{"compound": "LiPbP3O9", "space_group": "P-1", "method": "DFT-r2SCAN", "rms displacement along one axis at 298 K (Li) [Å]": 0.136, "rms displacement along one axis at 298 K (Pb) [Å]": 0.104, "rms displacement along one axis at 298 K (P) [Å]": 0.087, "rms displacement along one axis at 298 K (O) [Å]": 0.116}
{"compound": "SrPdP", "space_group": "P63/mmc", "method": "DFT-r2SCAN", "rms displacement along one axis at 298 K (Sr) [Å]": 0.095, "rms displacement along one axis at 298 K (Pd) [Å]": 0.094, "rms displacement along one axis at 298 K (P) [Å]": 0.099}
{"compound": "Ce2N2Se", "space_group": "P-3m1", "method": "DFT-r2SCAN", "rms displacement along one axis at 298 K (Ce) [Å]": 0.064, "rms displacement along one axis at 298 K (N) [Å]": 0.083, "rms displacement along one axis at 298 K (Se) [Å]": 0.081}
{"compound": "Mg14NiMnO16", "space_group": "P4/mmm", "method": "r2SCAN+U", "rms displacement along one axis at 298 K (Mg) [Å]": 0.064, "rms displacement along one axis at 298 K (Ni) [Å]": 0.059, "rms displacement along one axis at 298 K (Mn) [Å]": 0.062, "rms displacement along one axis at 298 K (O) [Å]": 0.064}
{"compound": "alpha-trisilicon tetranitride", "method": "DFT-r2SCAN", "rms displacement along one axis at 298 K (Si) [Å]": 0.050, "rms displacement along one axis at 298 K (N) [Å]": 0.060}
{"compound": "La2Te4SeS", "space_group": "Amm2", "method": "r2SCAN+rVV10", "rms displacement along one axis at 298 K (La) [Å]": 0.090, "rms displacement along one axis at 298 K (Te) [Å]": 0.098, "rms displacement along one axis at 298 K (Se) [Å]": 0.089, "rms displacement along one axis at 298 K (S) [Å]": 0.098}
{"compound": "KAu2O4", "space_group": "I41/a", "method": "DFT-r2SCAN", "rms displacement along one axis at 298 K (K) [Å]": 0.127, "rms displacement along one axis at 298 K (Au) [Å]": 0.085, "rms displacement along one axis at 298 K (O) [Å]": 0.109}
{"compound": "CuZnP2O7", "space_group": "P-1", "method": "DFT-r2SCAN", "rms displacement along one axis at 298 K (Cu) [Å]": 0.087, "rms displacement along one axis at 298 K (Zn) [Å]": 0.089, "rms displacement along one axis at 298 K (P) [Å]": 0.072, "rms displacement along one axis at 298 K (O) [Å]": 0.093}